According to r²SCAN, InPt4Ba2Ge3 (P-4m2) has a reflectance (450 nm) of 46 %, a reflectance (550 nm) of 61 %, a reflectance (633 nm) of 58 % and a reflectance (650 nm) of 57 %. According to r²SCAN, TiInSe2 (P-6m2) has a reflectance (450 nm) of 26 %, a reflectance (550 nm) of 46 %, a reflectance (633 nm) of 44 % and a reflectance (650 nm) of 42 %. According to r²SCAN, GaPd2Mg2Sc (Pmc21) has a reflectance (450 nm) of 55 %, a reflectance (550 nm) of 62 %, a reflectance (633 nm) of 64 % and a reflectance (650 nm) of 64 %. According to r²SCAN, AlPt2MgLi4 (P-4m2) has a reflectance (450 nm) of 59 %, a reflectance (550 nm) of 77 %, a reflectance (633 nm) of 78 % and a reflectance (650 nm) of 78 %. At the r²SCAN level, Rh2YEuB2N2 (P4mm) shows a reflectance (450 nm) of 37 %, a reflectance (550 nm) of 44 %, a reflectance (633 nm) of 42 % and a reflectance (650 nm) of 43 %. According to r²SCAN, NbMoSi (Pnma) has a reflectance (450 nm) of 52 %, a reflectance (550 nm) of 54 %, a reflectance (633 nm) of 53 % and a reflectance (650 nm) of 53 %. According to r²SCAN, Zr4MgSe8 (C2/m) has a reflectance (450 nm) of 27 %, a reflectance (550 nm) of 38 %, a reflectance (633 nm) of 36 % and a reflectance (650 nm) of 35 %. According to r²SCAN, Al4Ga5 (I4/mmm) has a reflectance (450 nm) of 94 %, a reflectance (550 nm) of 93 %, a reflectance (633 nm) of 93 % and a reflectance (650 nm) of 93 %. According to r²SCAN, LaPt2Ag2 (I4/mmm) has a reflectance (450 nm) of 43 %, a reflectance (550 nm) of 50 %, a reflectance (633 nm) of 50 % and a reflectance (650 nm) of 50 %. At the r²SCAN level, GaAg2SrS4 (I-42m) shows a reflectance (450 nm) of 19 %, a reflectance (550 nm) of 18 %, a reflectance (633 nm) of 18 % and a reflectance (650 nm) of 18 %. According to r²SCAN, Pd4HfMg2Sc (R-3m) has a reflectance (450 nm) of 37 %, a reflectance (550 nm) of 38 %, a reflectance (633 nm) of 48 % and a reflectance (650 nm) of 54 %. According to r²SCAN, cadmium oxide (CdO) (Pm-3m) has a reflectance (450 nm) of 22 %, a reflectance (550 nm) of 23 %, a reflectance (633 nm) of 23 % and a reflectance (650 nm) of 23 %. At the r²SCAN level, Sn2Au4AgBa (R-3m) shows a reflectance (450 nm) of 58 %, a reflectance (550 nm) of 62 %, a reflectance (633 nm) of 68 % and a reflectance (650 nm) of 69 %. According to r²SCAN, copper dialuminide (CuAl2) (I41/amd) has a reflectance (450 nm) of 76 %, a reflectance (550 nm) of 75 %, a reflectance (633 nm) of 75 % and a reflectance (650 nm) of 75 %. At the r²SCAN level, IrHf3Si3 (C2/m) shows a reflectance (450 nm) of 46 %, a reflectance (550 nm) of 47 %, a reflectance (633 nm) of 49 % and a reflectance (650 nm) of 49 %. At the r²SCAN level, Mg3Pt4Ga4 (Immm) shows a reflectance (450 nm) of 55 %, a reflectance (550 nm) of 62 %, a reflectance (633 nm) of 68 % and a reflectance (650 nm) of 69 %. At the r²SCAN level, Ga11InAg (C2/m) shows a reflectance (450 nm) of 86 %, a reflectance (550 nm) of 86 %, a reflectance (633 nm) of 86 % and a reflectance (650 nm) of 86 %. According to r²SCAN, MnV6Si (Pm-3) has a reflectance (450 nm) of 57 %, a reflectance (550 nm) of 63 %, a reflectance (633 nm) of 64 % and a reflectance (650 nm) of 65 %. At the r²SCAN level, In4AuPdSr2 (Amm2) shows a reflectance (450 nm) of 56 %, a reflectance (550 nm) of 55 %, a reflectance (633 nm) of 52 % and a reflectance (650 nm) of 51 %. At the r²SCAN level, InPd4MgSc2 (P4/mmm) shows a reflectance (450 nm) of 35 %, a reflectance (550 nm) of 42 %, a reflectance (633 nm) of 43 % and a reflectance (650 nm) of 47 %. At the r²SCAN level, Rh2NiBa (R-3m) shows a reflectance (450 nm) of 57 %, a reflectance (550 nm) of 61 %, a reflectance (633 nm) of 64 % and a reflectance (650 nm) of 64 %. At the r²SCAN level, Sr2Rh4GaSb3 (P-4m2) shows a reflectance (450 nm) of 47 %, a reflectance (550 nm) of 52 %, a reflectance (633 nm) of 54 % and a reflectance (650 nm) of 55 %. According to r²SCAN, Al2Ga2Mg7 (P-1) has a reflectance (450 nm) of 80 %, a reflectance (550 nm) of 78 %, a reflectance (633 nm) of 77 % and a reflectance (650 nm) of 77 %. At the r²SCAN level, InPd6NaO8 (Pm-3) shows a reflectance (450 nm) of 36 %, a reflectance (550 nm) of 36 %, a reflectance (633 nm) of 38 % and a reflectance (650 nm) of 39 %.